Formula  Case  Method  Remark  Hirshfeld charge on the Mo in the product [e]
the gas-phase reaction Mo(MeCp)(CO)(NO) + SiH3NHSiH3 → MoH(N(SiH3)2)(MeCp)(CO)(NO)  second reactant: a molecular model of an imide bridge; surface modeled: silicon nitride  ωB97X-D3(BJ)  the path may end in a higher isomer of the product  0.51